DFT results

formula, space group, theory, result
Pb2(CO3)Br2, P4/mbm, r²SCAN, Pb 6s orbital occupancy per atom 1.9; Pb 6s-band center vs. VBM (occupied states) -5.86 eV; Pb 6p orbital occupancy per atom 1.0; Pb 6p-band center vs. VBM (occupied states) -2.90 eV; C 2p orbital occupancy per atom 1.4; C 2p-band center vs. VBM (occupied states) -6.22 eV
C14H13N3OS, "P-1, #2", r2SCAN+rVV10, Vzz(O) -15.5 ×10²¹ V/m²; EFG asymmetry parameter η at the O site 0.14; magnitude of CQ(O) 9.59 MHz; highest nuclear quadrupole resonance frequency of oxygen 2.87 MHz; Vzz(S) 20.3 ×10²¹ V/m²; EFG asymmetry parameter η at the S site 0.75
AcScO2S, "P4mm, #99", r2SCAN + spin-orbit coupling, spin splitting of the valence band 0.00 meV; magnitude of the conduction-band spin splitting 1 meV
AgPdF4, "P2_1/c, #14", r²SCAN, net spin moment 0.00 μ_B/atom
LiCa2AtO6, R-3, r²SCAN, NN At–O separation 1.98 Å; NN Li–O separation 2.13 Å; NN Ca–O separation 2.32 Å
CuVO(SeO3)2, "P2_1/c, #14", r2SCAN+rVV10, valence-band density-of-states effective mass 19 m_0; NV (300 K) 2.1e+21 cm⁻³; energy separation to the next valence band of the same spin 0.00 eV
AgCmS2, "P2_1/c, #14", r²SCAN, hole mass 8° off [10−1] 0.67 m_0; mh* along b 1.1 m_0; hole mass 6° off [101] 4.2 m_0
C22H20Mn2N4O12P2, "P-1, #2", r2SCAN+rVV10, mean-field ordering temperature 14 K; TCW -14 K; bandwidth of spin-wave excitations 0.84 meV; maximum spin wave speed c_max 0.57 km s⁻¹
Ba(O2)5, "P4/mmm, #123", r2SCAN+rVV10, band-gap shift per unit pressure -54.6 meV/GPa; calculated change in band gap per unit volumetric strain 0.56 eV; calculated aV (lowest direct gap) 0.56 eV; slope of ln(magnetic moment) vs. ln(volume) 0.02; K 10.3 GPa
RhCu, R-3m, r²SCAN, E_f 0.06 eV per atom
Sr2ZnNbO6, "R-3, #148", HSE06, calculated bandgap 0.00 eV
BaLaMnSnO6, "Cm, #8", r2SCAN+U, Ba 5p orbital occupancy per atom 5.9; Ba 5p-band center vs. VBM (occupied states) -11.05 eV; La 5d orbital occupancy per atom 1.2; La 5d-band center vs. VBM (occupied states) -3.40 eV; La 4f orbital occupancy per atom 0.2; La 4f-band center vs. VBM (occupied states) -2.67 eV
KPb2SbCl8, "P2/m, #10", r2SCAN+rVV10, Vzz(Sb) 1.66 ×10²¹ V/m²; EFG asymmetry parameter η at the Sb site 0.70; magnitude of CQ(Sb) 21.8 MHz; highest nuclear quadrupole resonance frequency of antimony 6.07 MHz
Sr2YGeS5, "Cmc2_1, #36", r²SCAN, cell volume per atom 24.5 Å³/atom
MgSnP2O7, P-1, r²SCAN, Vzz(Mg) 1.19 ×10²¹ V/m²; EFG asymmetry parameter η at the Mg site 0.34; magnitude of CQ(Mg) 5.73 MHz; highest nuclear quadrupole resonance frequency of magnesium 1.68 MHz; Vzz(Sn) -21.9 ×10²¹ V/m²; EFG asymmetry parameter η at the Sn site 0.85
Pd2ZrAl, "P6_3/mmc, #194", r²SCAN, Pd 4d orbital occupancy per atom 9.2; normalized first moment of the occupied Pd 4d projected density of states about EF -3.82 eV; Zr 4d orbital occupancy per atom 2.8; normalized first moment of the occupied Zr 4d projected density of states about EF -2.39 eV; Al 3p orbital occupancy per atom 2.3; normalized first moment of the occupied Al 3p projected density of states about EF -2.92 eV